First-principles data

At the r2SCAN+rVV10 level, NH4NiWSe4 in P1, #1 shows an electron DOS effective mass of 5.1 m_e, an effective conduction band density of states (300 K) of 2.9e+20 cm^-3, a spacing of the two lowest conduction bands in the spin channel of the CBM of 0.71 eV, a hole mass of 2.0 m_e, a mh* (DOS) of 3.3 m_e and an effective density of states in the valence band at 300 K of 1.5e+20 cm^-3. At the r2SCAN+rVV10 level, C8H7N3 in P21/c, #14 shows an electron DOS effective mass of 6.2 m_e, an effective conduction band density of states (300 K) of 3.8e+20 cm^-3, a gap to the next-higher conduction band of 0.00 eV, a hole mass of 7.8 m_e, a mh* (DOS) of 11 m_e and an effective density of states in the valence band at 300 K of 8.9e+20 cm^-3. According to DFT (r2SCAN), CsMg2Zn2P3 in Pmmm has an electron DOS effective mass of 0.37 m_e, an effective conduction band density of states (300 K) of 5.7e+18 cm^-3, a gap to the next-higher conduction band of 0.30 eV, a hole mass of 0.92 m_e, a mh* (DOS) of 1.7 m_e and an effective density of states in the valence band at 300 K of 5.5e+19 cm^-3. According to DFT (r2SCAN), GdNiSb in F-43m has an electron DOS effective mass of 3.2 m_e, an effective conduction band density of states (300 K) of 1.4e+20 cm^-3, a spacing of the two lowest conduction bands in the spin channel of the CBM of 1.12 eV, a hole mass of 0.36 m_e, a mh* (DOS) of 0.95 m_e and an effective density of states in the valence band at 300 K of 2.3e+19 cm^-3. At the DFT (r2SCAN) level, OsLiF6 in R-3, #148 shows an electron DOS effective mass of 15 m_e, an effective conduction band density of states (300 K) of 1.4e+21 cm^-3, a spacing of the two lowest conduction bands in the spin channel of the CBM of 0.00 eV, a hole mass of 9.4 m_e, a mh* (DOS) of 9.4 m_e and an effective density of states in the valence band at 300 K of 7.3e+20 cm^-3. At the DFT (r2SCAN) level, CsIr(PO4)2 in C2/m shows an electron DOS effective mass of 8.1 m_e, an effective conduction band density of states (300 K) of 5.8e+20 cm^-3, a spacing of the two lowest conduction bands in the spin channel of the CBM of 0.23 eV, a hole mass of 8.8 m_e, a mh* (DOS) of 13 m_e and an effective density of states in the valence band at 300 K of 1.2e+21 cm^-3. At the DFT (r2SCAN) level, WY2Ba3O9 in P-3m1, #164 shows an electron DOS effective mass of 1.8 m_e, an effective conduction band density of states (300 K) of 6.2e+19 cm^-3, a gap to the next-higher conduction band of 0.10 eV, a hole mass of 2.1 m_e, a mh* (DOS) of 2.4 m_e and an effective density of states in the valence band at 300 K of 9.2e+19 cm^-3. At the DFT (r2SCAN) level, CuCeOS in P4/nmm, #129 shows an electron DOS effective mass of 1.2 m_e, an effective conduction band density of states (300 K) of 3.1e+19 cm^-3, a spacing of the two lowest conduction bands in the spin channel of the CBM of 0.12 eV, a ΔE from CBM to opposite-spin CBM of 0.39 eV, a hole mass of 11 m_e and a mh* (DOS) of 9.7 m_e. At the r2SCAN+rVV10 level, In2Sr5P6 in Pbam, #55 shows an electron DOS effective mass of 0.75 m_e, an effective conduction band density of states (300 K) of 1.6e+19 cm^-3, a gap to the next-higher conduction band of 0.00 eV, a hole mass of 0.67 m_e, a mh* (DOS) of 2.4 m_e and an effective density of states in the valence band at 300 K of 9.1e+19 cm^-3. According to r2SCAN+rVV10, AgCs2Br2F2 in Cmce, #64 has an electron DOS effective mass of 13 m_e, an effective conduction band density of states (300 K) of 1.2e+21 cm^-3, a spacing of the two lowest conduction bands in the spin channel of the CBM of 0.00 eV, a hole mass of 7.3 m_e, a mh* (DOS) of 7.1 m_e and an effective density of states in the valence band at 300 K of 4.7e+20 cm^-3. At the r2SCAN+rVV10 level, NpAg2Rb2Te4 in C2/m, #12 shows an electron DOS effective mass of 4.3 m_e, an effective conduction band density of states (300 K) of 2.3e+20 cm^-3, a spacing of the two lowest conduction bands in the spin channel of the CBM of 0.00 eV, a hole mass of 0.99 m_e, a mh* (DOS) of 2.7 m_e and an effective density of states in the valence band at 300 K of 1.1e+20 cm^-3. According to DFT (r2SCAN), PuMgLi2S4 in P2/m, #10 has an electron DOS effective mass of 17 m_e, an effective conduction band density of states (300 K) of 1.8e+21 cm^-3, a spacing of the two lowest conduction bands in the spin channel of the CBM of 0.00 eV, a hole mass of 4.5 m_e, a mh* (DOS) of 5.6 m_e and an effective density of states in the valence band at 300 K of 3.3e+20 cm^-3. According to r2SCAN+rVV10, HfPu2K2Se6 in C2/m, #12 has an electron DOS effective mass of 18 m_e, an effective conduction band density of states (300 K) of 1.9e+21 cm^-3, a spacing of the two lowest conduction bands in the spin channel of the CBM of 0.00 eV, a mh* (DOS) of 19 m_e, an effective density of states in the valence band at 300 K of 2e+21 cm^-3 and a ΔE to next VB (same spin) of 0.00 eV. At the DFT (r2SCAN) level, LuEuF5 in C2/c, #15 shows an electron DOS effective mass of 0.36 m_e, an effective conduction band density of states (300 K) of 5.5e+18 cm^-3, a spacing of the two lowest conduction bands in the spin channel of the CBM of 0.91 eV, a ΔE from CBM to opposite-spin CBM of 0.26 eV, a mh* (DOS) of 44 m_e and an effective density of states in the valence band at 300 K of 7.4e+21 cm^-3. At the DFT (r2SCAN) level, Na2Tm2B2TeO10 in P21/c shows an electron DOS effective mass of 0.69 m_e, an effective conduction band density of states (300 K) of 1.4e+19 cm^-3, a gap to the next-higher conduction band of 0.64 eV, a hole mass of 13 m_e, a mh* (DOS) of 18 m_e and an effective density of states in the valence band at 300 K of 1.9e+21 cm^-3. At the r2SCAN+rVV10 level, Sr4As2Te in Fd-3m, #227 shows an electron DOS effective mass of 0.38 m_e, an effective conduction band density of states (300 K) of 6e+18 cm^-3, a gap to the next-higher conduction band of 0.87 eV, a hole mass of 3.2 m_e, a mh* (DOS) of 8.7 m_e and an effective density of states in the valence band at 300 K of 6.5e+20 cm^-3. At the r2SCAN+rVV10 level, TlAgScCl6 in C2 shows an electron DOS effective mass of 8.5 m_e, an effective conduction band density of states (300 K) of 6.2e+20 cm^-3, a spacing of the two lowest conduction bands in the spin channel of the CBM of 2.92 eV, a hole mass of 5.0 m_e, a mh* (DOS) of 5.2 m_e and an effective density of states in the valence band at 300 K of 3e+20 cm^-3. According to r2SCAN+rVV10, C24H32CuN8O4S2 in P-1, #2 has an electron DOS effective mass of 9.6 m_e, an effective conduction band density of states (300 K) of 7.5e+20 cm^-3, a spacing of the two lowest conduction bands in the spin channel of the CBM of 1.33 eV, a ΔE from CBM to opposite-spin CBM of 1.34 eV, a hole mass of 11 m_e and a mh* (DOS) of 6.9 m_e. At the r2SCAN+rVV10 level, NaSr2AlAs3 in C2/m shows an electron DOS effective mass of 1.0 m_e, an effective conduction band density of states (300 K) of 2.6e+19 cm^-3, a gap to the next-higher conduction band of 1.23 eV, a hole mass of 0.52 m_e, a mh* (DOS) of 0.96 m_e and an effective density of states in the valence band at 300 K of 2.4e+19 cm^-3. According to DFT (r2SCAN), Ti2CrAg2S6 in C2/m, #12 has an electron DOS effective mass of 2.7 m_e, an effective conduction band density of states (300 K) of 1.1e+20 cm^-3, a spacing of the two lowest conduction bands in the spin channel of the CBM of 0.17 eV, a hole mass of 2.2 m_e, a mh* (DOS) of 7.2 m_e and an effective density of states in the valence band at 300 K of 4.8e+20 cm^-3. At the r2SCAN+U level, CoSr2F6 in P21/c, #14 shows an electron DOS effective mass of 29 m_e, an effective conduction band density of states (300 K) of 3.8e+21 cm^-3, a spacing of the two lowest conduction bands in the spin channel of the CBM of 0.00 eV, a ΔE from CBM to opposite-spin CBM of 1.24 eV, a mh* (DOS) of 18 m_e and an effective density of states in the valence band at 300 K of 1.9e+21 cm^-3. According to r2SCAN+rVV10, C10H6Br2 in Pnma has an electron DOS effective mass of 4.4 m_e, an effective conduction band density of states (300 K) of 2.3e+20 cm^-3, a gap to the next-higher conduction band of 0.00 eV, a hole mass of 5.5 m_e, a mh* (DOS) of 4.5 m_e and an effective density of states in the valence band at 300 K of 2.4e+20 cm^-3. According to DFT (r2SCAN), AgIr2F11 in I4/mcm has an electron DOS effective mass of 6.6 m_e, an effective conduction band density of states (300 K) of 4.2e+20 cm^-3, a spacing of the two lowest conduction bands in the spin channel of the CBM of 0.00 eV, a hole mass of 35 m_e, a mh* (DOS) of 23 m_e and an effective density of states in the valence band at 300 K of 2.7e+21 cm^-3. At the r2SCAN+rVV10 level, Sr2PbCdCl8 in P2/m shows an electron DOS effective mass of 1.9 m_e, an effective conduction band density of states (300 K) of 6.4e+19 cm^-3, a gap to the next-higher conduction band of 0.12 eV, a hole mass of 1.6 m_e, a mh* (DOS) of 1.7 m_e and an effective density of states in the valence band at 300 K of 5.5e+19 cm^-3. At the r2SCAN+rVV10 level, Sr4AsI5 in C2/m, #12 shows an electron DOS effective mass of 1.1 m_e, an effective conduction band density of states (300 K) of 3e+19 cm^-3, a gap to the next-higher conduction band of 0.37 eV, a hole mass of 1.2 m_e, a mh* (DOS) of 2.1 m_e and an effective density of states in the valence band at 300 K of 7.9e+19 cm^-3. At the r2SCAN+rVV10 level, Rb3ClF2 in Immm, #71 shows an electron DOS effective mass of 0.49 m_e, an effective conduction band density of states (300 K) of 8.6e+18 cm^-3, a gap to the next-higher conduction band of 1.81 eV, a hole mass of 3.0 m_e, a mh* (DOS) of 5.8 m_e and an effective density of states in the valence band at 300 K of 3.5e+20 cm^-3. According to r2SCAN+rVV10, AlFrS2 in C2/c, #15 has an electron DOS effective mass of 0.30 m_e, an effective conduction band density of states (300 K) of 4.1e+18 cm^-3, a gap to the next-higher conduction band of 0.84 eV, a hole mass of 2.3 m_e, a mh* (DOS) of 4.3 m_e and an effective density of states in the valence band at 300 K of 2.3e+20 cm^-3. According to DFT (r2SCAN), LaF3 in P63cm has an electron DOS effective mass of 46 m_e, an effective conduction band density of states (300 K) of 7.9e+21 cm^-3, a gap to the next-higher conduction band of 0.00 eV, a hole mass of 2.5 m_e, a mh* (DOS) of 3.5 m_e and an effective density of states in the valence band at 300 K of 1.6e+20 cm^-3. According to r2SCAN+U, CoCs2TeO6 in C2/m, #12 has an electron DOS effective mass of 8.3 m_e, an effective conduction band density of states (300 K) of 6e+20 cm^-3, a spacing of the two lowest conduction bands in the spin channel of the CBM of 0.05 eV, a ΔE from CBM to opposite-spin CBM of 0.06 eV, a hole mass of 7.1 m_e and a mh* (DOS) of 5.5 m_e. According to DFT (r2SCAN), elpasolite YNaRb2F6 has an electron DOS effective mass of 0.51 m_e, an effective conduction band density of states (300 K) of 9.2e+18 cm^-3, a gap to the next-higher conduction band of 1.51 eV, a hole mass of 5.9 m_e, a mh* (DOS) of 20 m_e and an effective density of states in the valence band at 300 K of 2.2e+21 cm^-3. At the DFT (r2SCAN) level, Hg3OCl4 in P213 shows an electron DOS effective mass of 0.34 m_e, an effective conduction band density of states (300 K) of 5e+18 cm^-3, a gap to the next-higher conduction band of 1.53 eV, a hole mass of 3.5 m_e, a mh* (DOS) of 10 m_e and an effective density of states in the valence band at 300 K of 8.2e+20 cm^-3. At the r2SCAN+rVV10 level, MnMgSe2 in R3m, #160 shows an electron DOS effective mass of 4.2 m_e, an effective conduction band density of states (300 K) of 2.1e+20 cm^-3, a spacing of the two lowest conduction bands in the spin channel of the CBM of 0.08 eV, a hole mass of 1.2 m_e, a mh* (DOS) of 4.7 m_e and an effective density of states in the valence band at 300 K of 2.5e+20 cm^-3.